First-principles data

Q: What does HSE06 give for a C atom (bonded to 1 C at 1.48 Å and 4 Si at 1.70 to 2.06 Å; 2.4 Å from the defect's centre; 4.0 Å into the 4H-SiC from the interface at the C face (000-1) of 4H-SiC) at interstitial C (charge -2; 5.9 Å into the 4H-SiC from the interface at the C face (000-1) of 4H-SiC) in a stack of SiO₂/4H-SiC (polar faces) (remark: one small model of the interface; includes a wider rearrangement of the stack; atoms move off their sites)?
A: The ground-state intrinsic atomic orbital (IAO) charge on the carbon atom is -0.98 e.